Task: estimate the r²SCAN+rVV10 result for a Br-on-Te substitution (site 2 of 6) in Be3CdZn2Te6 [P3m1, trigonal] (1 in 24) (remark: doubtful: the moment doesn't fit the electron count, so bands are partly filled on this k-mesh).
Answer: calculated width of the largest electronic gap close to E_F 0.836 eV and calculated energy gap between occupied and unoccupied states 0.000 eV

Q: What does LAK give for Sr6AsP2At3 [C2/m, monoclinic]?
A: The heat of formation is -1.62 eV atom⁻¹.

Task: estimate the r2SCAN result for Sn substituting for P in Ag3PSe4 [Pmn21] (1 in 4).
Answer: substitutional energy -0.33 eV

Task: estimate the HSE06 result for a neutral P vacancy defect (site 2 of 5) in In7GaP5As3 [P3m1, trigonal] (48-atom cell).
Answer: calculated energy gap between occupied and unoccupied states 0.000 eV and largest atomic spin magnetic moment 0.088 μ_B

Q: What does OFR2 give for a Hf-on-W substitution (next to 4 Ta and 4 W) in Ta2W5 [R-3m, rhombohedral] (1 in 20) (remark: doubtful: it includes the strain energy of another functional's geometry)?
A: The substitutional energy is 0.65 eV.

Task: estimate the HSE06 result for Rb substituting for Ba (5-fold site) in Ba5Al6 [P-6m2] (1 in 15).
Answer: near-Fermi-level density of states (DOS, window half-width ≈ 0.4 eV) 0.529 states/eV per atom

Q: What does PBEsol give for Nb3W4(0001) [R-3m, rhombohedral] (12.9 Å film)?
A: The electron work function is 3.61 eV.

Q: What does PBEsol give for a neutral C interstitial in Hf2InC MAX phase [P63/mmc] (32-atom cell)?
A: The near-Fermi-level density of states (DOS, window half-width ≈ 0.4 eV) is 0.361 states/eV per atom.

Task: estimate the r2SCAN result for Sr2PtZn(010) [Amm2, orthorhombic] (6.7 Å film).
Answer: electron work function 3.12 eV

Q: What does r2SCAN give for Tl2TiCl2Br4(001) [C2/m, monoclinic] (11.7 Å film)?
A: The electron affinity χ is 5.04 eV.

Q: What does r2SCAN give for an O-on-N substitution in H4MnAs3NS6 [R3, rhombohedral] (1 in 4)?
A: The substitutional energy is 2.39 eV.

Q: What does optB88-vdW give for a neutral Zn vacancy defect (site 3 of 3) in LaZn4 [Cmcm, orthorhombic] (30-atom cell, Zn-rich) (remark: doubtful: it includes the strain energy of another functional's geometry)?
A: The ΔE_f is 1.31 eV.